Calculated properties

Cl/Cu(111) with 9.1 Cl per nm² added to the bare surface, one impact of a neutral 35 eV Ar atom, impact along the surface normal, aimed at 0.1 Å from the centre of the broadest gap between the top-lying atoms, b = 0.09 Å relative to Cu 0.5 Å below the top and b = 1.39 Å relative to Cu 2.5 Å below the top, slab at 0 K, depths from the host's highest atom, sign negative above it by r2SCAN molecular dynamics (remark: one trajectory, not a mean) → depth of the projectile at t = 1 fs -3.49 Å, depth of the projectile at t = 6 fs -2.84 Å, depth of the projectile at t = 11 fs -2.19 Å, depth of the projectile at t = 16 fs -1.54 Å, depth of the projectile at t = 21.4 fs -0.90 Å, depth of the projectile at t = 23.9 fs -0.71 Å
initially adsorbate-free p(2×2) asymmetric-dimer Si(100) slab with F added at an areal density of 13.5 nm⁻², one impact of a neutral 15 eV Ar atom, incident along the normal, aimed at a point 0.1 Å from the middle of the widest gap between the top atoms, trajectory axis 1.44 Å from F sitting 0.5 Å below the top and 0.89 Å from Si sitting 3.5 Å below the top, slab temperature 0 K, depth below the host's uppermost atom (above it counts as negative) by r2SCAN molecular dynamics (remark: one trajectory, not a mean) → depth of the projectile at t = 51.2 fs 0.79 Å, depth of the projectile at t = 62.1 fs 1.36 Å, depth of the projectile at t = 67.8 fs 1.57 Å, depth of the projectile at t = 94.8 fs 1.77 Å, depth of the projectile at t = 184.8 fs -0.01 Å, depth of the projectile at t = 247.8 fs -1.90 Å
β-Si3N4(0001) covered with NH2 (6.0 nm⁻²) and NH (6.0 nm⁻²), one impact of a neutral 25 eV Ar atom, incident along the normal, on a line that passes 1.55 Å from H 0.1 Å above the top and 0.40 Å from H 0.8 Å below the top, slab at 0 K, depths below the host's highest atom, negative above it by r2SCAN molecular dynamics (remark: one trajectory, not a mean) → depth of the projectile at t = 37.1 fs 0.54 Å, depth of the projectile at t = 54.4 fs 1.05 Å, depth of the projectile at t = 91.4 fs 0.70 Å, depth of the projectile at t = 119.8 fs -0.28 Å, depth of the projectile at t = 160.8 fs -2.03 Å, depth of the projectile at t = 186.6 fs -3.21 Å
uncovered amorphous InGaZnO4 surface, one impact of a neutral 25 eV Ar atom, incidence ⊥ surface, O 0.86 Å off the incident axis at depth 2.0 Å, Zn 1.02 Å off it at depth 2.0 Å, slab T = 0 K, depth from the top host atom (+ below, − above) by r2SCAN molecular dynamics (remark: one trajectory, not a mean; a learned potential made the glass) → depth of the projectile at t = 70.7 fs 0.43 Å, depth of the projectile at t = 88.7 fs -0.12 Å, depth of the projectile at t = 106.7 fs -0.69 Å, depth of the projectile at t = 124.7 fs -1.26 Å, depth of the projectile at t = 142.5 fs -1.82 Å
bare TiN(100), one impact of a neutral 50 eV Ar atom, incident along the normal, aimed at a point 0.1 Å from the highest Ti atom, on a line that passes 0.10 Å from Ti 0.2 Å below the top and 0.10 Å from N 2.2 Å below the top, slab at 0 K, depths below the host's highest atom, negative above it by r2SCAN molecular dynamics (remark: one trajectory, not a mean) → depth of the projectile at t = 0.8 fs -4.07 Å, depth of the projectile at t = 5 fs -3.42 Å, depth of the projectile at t = 9.2 fs -2.77 Å, depth of the projectile at t = 13.4 fs -2.12 Å, depth of the projectile at t = 17.7 fs -1.48 Å, depth of the projectile at t = 21.9 fs -1.01 Å